fifth transition state in the aqueous cleavage of the Ge-Ge bond of Ge(OH)3-GeH3 (a cluster model of germanium) by water (helped by H3PO4), 3 further explicit waters, etchant at 1 mol/L, associative path; at this point: 2 H transfers
functional: B3LYP-D4/C-PCM
Ge–Ge distance to the leaving group: 4.885 Å
imaginary frequency (absolute value): 616 cm⁻¹

second transition state in the aqueous cleavage of the Ge-Ge bond of Ge(OH)F2-GeH3 (a cluster model of germanium) by F⁻, 3 further explicit waters, etchant at 1 mol/L, associative path; at this point: Ge-Ge breaks
functional: B3LYP-D4/C-PCM
Ge–Ge distance to the leaving group: 3.572 Å
imaginary frequency (absolute value): 93 cm⁻¹